Simulation summary

Task: estimate the r2SCAN result for antipolar orthorhombic (Pbca) ZrO2 with Ga on 6.25% of the cation sites and compensating vacancies on 1.56% of the O sites (clamped to the polar phase's (111) plane at +1% biaxial strain, in its own lowest orientation, one quasi-random Zr30Ga2O63 cell) (remark: not checked against measurements).
Answer: total energy difference with respect to the Pca2_1 ferroelectric film 11.6 meV per formula unit

Task: estimate the r2SCAN result for an In atom (with a share of the trapped electrons; neighbours O at 2.08, 2.09 and 2.12 Å; nearest metal In at 2.77 Å; 3.54 Å from the defect) at interstitial H (charge -1; as a hydroxyl; nearest metals Zn at 2.5 Å, Zn at 2.5 Å, In at 2.7 Å, Zn at 2.7 Å and Zn at 2.8 Å) in amorphous InGaZnO_x (In/Ga/Zn molar ratio 1/1/4) (remark: a learned potential made the glass; metals trap two of the electrons, and in HSE06 such forms are almost never as stable as charge +1; includes a lasting rearrangement of the glass).
Answer: n_s(defect) − n_s(no defect) within the same atom's sphere 0.11

Task: estimate the r2SCAN result for the (0001) face of niobium silicide NbSi2 (P6222, hexagonal) (C40-type, relaxed 1×1 slab of thickness 19.7 Å, cleaved between layers 2.19 Å apart, each face terminated by Nb and Si atoms) (remark: r2SCAN probably overstates the clean faces' magnetism).
Answer: WF 4.03 eV
In experiments on NbSi2 (P6222), the work function is 4.34 eV.

Q: What does DD-PBE0 on HSE06 geometries give for the (Mg_Al + Mg_Al) complex in theta-Al2O3 (C2/m, monoclinic) (charge 0, spin 1, on the Al site with 6 O at a mean 1.93 Å and the Al site with 6 O at a mean 1.93 Å, about Ci symmetry, nucleus: Mg with 6 O at 1.96 to 2.13 Å, part of the defect, 2.13 Å from the atom with the most spin, mean of 2 alike) (remark: the sign means little, as η is near 1)?
A: The ²⁵Mg quadrupolar coupling constant C_Q is 8.97 MHz.

Q: What does r2SCAN with semicore states give for a Zn atom (bonded to 4 O at 1.98 to 2.01 Å) in amorphous InGaZnO_x (In/Ga/Zn molar ratio 1/3/2) (quenched sample no. 8, free of defects) (remark: such values missed their lab check; a learned potential made the glass)?
A: The zinc-67 quadrupolar coupling C_Q is -14.4 MHz.

Task: estimate the RPBE//r2SCAN+rVV10 result for the etch step (*O)3Si(OH) + HF(g) + HF(g) → (*O)3SiF + HF(g) + H2O(g) (HF replacing OH, with a second HF as the proton's relay) on amorphous SiO2 with 4.1 OH per nm² (at a site where one Si atom starts bonded to O at 1.59, O at 1.61, O at 1.64, O at 1.65 Å, 1.45 nm² cell) (remark: not checked against measurements; one patch of a glass that a learned potential made; one site of one small amorphous model; the surface is metastable, as it has a lower form).
Answer: initial-state coadsorption energy E_coads for both molecules (negative values indicate binding) -0.82 eV, ΔE_r from isolated reactants to desorbed products -0.15 eV, energy of reaction at the most favorable site found, from isolated reactants to desorbed products -0.33 eV, reaction energy from the separated reactants to the adsorbed products, before desorption -0.42 eV and energy required to desorb both product molecules into the gas phase 0.27 eV

Task: estimate the r2SCAN+rVV10 result for the reaction Si-N + H2S → Si-SH + H-N of one molecule with one Si-N bond in vitreous Si2N2O (for one 1.72 Å bond between the attacked Si (bound to 1 O, 3 N) and the leaving N (bound to 3 Si, at 87° and 122° to the bond), selected for a low-energy transition state) (remark: this method missed its lab check on reaction energies; a learned potential made the glass; the attacked bond doesn't fully break).
Answer: energy of the product minus that of the free molecule plus the empty glass 0.76 eV

Q: What does r2SCAN+rVV10 give for Co3 cluster adsorbed on clean InP(110) (most stable isomer identified, with any surface reaction) (remark: this method missed its lab check; an atom lies within the surface; may include a change of the surface itself; it reacts with the surface, and a lower structure may well be missing)?
A: The −E_form per atom of the adsorbed cluster, relative to isolated adatoms (positive = stable) is 0.45 eV.

Task: estimate the r2SCAN result for interstitial Cl in Pd2Si (P-62m) (under 1 bar each of HCl and H2, if no compound forms) (remark: not checked against measurements).
Answer: log₁₀ solubility of Cl (Cl/host atomic ratio) at 100 °C -47.4, log₁₀ solubility of Cl (Cl/host atomic ratio) at 400 °C -28.6 and log₁₀ solubility of Cl (Cl/host atomic ratio) at 800 °C -19.8

Task: estimate the DD-PBE0 on HSE06 geometries result for Te on As's site next to a vacancy of Ga in zinc-blende GaAs (F-43m) (charge -1, spin 1/2, about Cs symmetry, nucleus: Ga with 4 As at 2.45 to 2.48 Å, 2.45 Å from the atom with the most spin, mean of 2 alike) (remark: sensitive to the k-mesh).
Answer: Voronoi spin population of the atom 0.019 electrons

Q: What does ωB97M-V/SMD//B3LYP-D4 give for the fourth intermediate in the aqueous cleavage of the Si-O bond of Si(OSiH3)F2-OSiH3 (a cluster model of SiO2) by F⁻ (6 further explicit waters, etchant at 1 mol/L, associative path; at this point: adduct)?
A: The Wiberg bond index of the Si–O bond to the leaving group is 0.38, the IAO partial charge of the central Si is 1.92 e and the IAO atomic charge on the departing O atom is -0.84 e.

Q: What does rev-vdW-DF2 give for Si3H8 adsorbate on the Ni/Si-terminated NiSi(111) surface carrying 1.9 C2H5C5H4 per nm² (in-plane cell area 1.54 nm²)?
A: The shortest adsorbate-to-substrate Si–Ni bond distance is 2.32 angstrom, the shortest adsorbate-surface Si-Si bond length is 2.52 angstrom, the shortest adsorbate-to-substrate H–Si bond distance is 1.80 angstrom, the shortest adsorbate-to-substrate H–Ni bond distance is 1.53 angstrom, the longest Si-H bond length in the adsorbate is 1.79 angstrom and the longest silicon-silicon bond length in the adsorbate is 2.37 angstrom.